Computed values

With DFT (r2SCAN), we obtain for P_Ru at the Σ5(210)[001] STGB in RuAl (CsCl structure) (2.51 solute atoms per nm²) (remark: the solute changed the boundary's structure) a shortest P-Ru distance of 2.30 Å, a shortest P-Al distance of 2.73 Å and an expansion normal to the boundary, relative to the clean one of -0.03 Å.